First-principles data

r²SCAN+rVV10 run on Si2H6 adsorbed on the clean C54 TiSi2(001) surface, molecular adsorption, coverage 0.64 nm⁻² (remark: partly dissociated, with a bond stretched by over 18%; the thin slab distorts; the surface is metastable, as it has a lower form; at best metastable, as a reacted form is lower in r2SCAN+rVV10) finished: shortest bond from adsorbate Si to surface Ti = 2.59 Å, shortest bond from adsorbate Si to surface Si = 2.36 Å, shortest bond from adsorbate H to surface Ti = 1.87 Å, largest change in Si-Si bond length on adsorption = 0.503 Å, largest change in Si-H bond length on adsorption = 0.272 Å